Simulation summary

Compound	Symmetry	Case	Theory	Remark	Calculated bandgap [eV]	experiment
AuNCO	R-3	at 4 GPa	DD-r2SCANH+SOC	-	3.36	-
SiSTe	R-3m	+1.5% biaxial strain in the (0001) plane	HSE06+D3(BJ)	-	0.00	-
AuCu$_2$Ag	#47	-	HSE12s+SOC	-	0.00	-
Ag$_2$YBiTe$_4$	#10	-	HSE06	-	0.31	-
BaCu2SiS4	I-42m	-	HSE06	-	2.48	-
Na$_2$PbI$_4$	#65	-	PBEsol+D3(BJ)	-	2.76	-
gamma-Mg$_2$GeO$_4$	-	-	HSE06	-	5.24	Mg2GeO4 (spinel, Fd-3m): optical gap = 5.1 eV (film, spectroscopic ellipsometry)
AuCu$_2$PSe$_4$	#121	in the unit cell of AgCu$_2$PSe$_4$	r2SCANh	-	0.70	-
AgZnVO$_4$	#82	biaxially strained by +0.8% in the (100) plane	PBEsol	-	2.03	-
LaLuV2O8	I-4m2	-0.5% biaxial strain in the (001) plane	HSE06	-	4.60	-
BeZn$_2$Ge$_3$As$_6$	#5	-	HSE06	doubtful	0.34	-
Nb10CoIr	C2/m	-	HSE12s	-	0.00	-
Na$_2$BaSrAs$_2$	#115	-	N12	-	0.66	-
GaAl$_4$N$_2$P$_3$	#119	-	LC-ωPBE	-	5.18	-
Cd$_5$S$_2$Se$_2$Te	#160	-	LAK	-	0.00	-
InGa$_3$PSb$_3$	#156	-3% uniaxial deformation along [1-100], cell otherwise fixed	HSE06	doubtful	0.23	-
LaHgSbO	#129	in the unit cell of LaHgAsO	PBEsol	-	0.00	-
CsKSbF$_6$	#156	-	MS-PBEl	doubtful: it relaxed to a cell whose proportions differ from the given one's by over 8%	0.00	-
BaCaIrAgN	Imma	+1% biaxial strain in the (001) plane	HISS+SOC	-	0.00	-
PbSnSeTe	#12	-	PBE0-1/3	-	1.25	-
MgAgCl$_3$	#162	-	HSE06	-	4.63	-
InAlN$_2$	#156	+1% axial strain in the [0001] direction	WC	-	0.85	Al0.5In0.5N (alloy, wurtzite, P63mc): optical gap = 2.56 eV (film, sputtered on sapphire, degenerate n-type 10^20-10^21 cm-3, Burstein-Moss shifted)
Co$_2$GeS$_4$	#121	-	r2SCAN0	-	4.02	-
Cu$_2$C	#225	-	TASK	-	0.00	-